Computed values

Formula	Case	Theory	Remark	Core-level Ti 2p3/2 binding-energy shift (relative to the substrate's own line) [eV]
bare C54-TiSi2(001)	surface Ti atom (bonded to 8 Si, and to N of the adsorbate; 0.2 Å above the adsorbate-free surface's top heavy atom; one of 2 alike) beside intact adsorbed HfCp(NMe2)3, coverage 0.64 per nm²	RPBE ΔSCF on r2SCAN+rVV10 geometries	its lab check passed, but had no case like this; the thin slab distorts; the surface is metastable, as it has a lower form; partly dissociated, with a bond stretched by over 18%	0.68
bare TiN(100)	surface Ti atom (bonded to 5 N, and to Xe of the adsorbate; 0.1 Å below the adsorbate-free surface's top heavy atom) beside reacted XeF2 (split into Xe (on Ti) and 2 × F (on Ti)), coverage 0.86 per nm²	RPBE ΔSCF on r2SCAN+rVV10 geometries	its lab check passed, but had no case like this; other products may be lower	0.05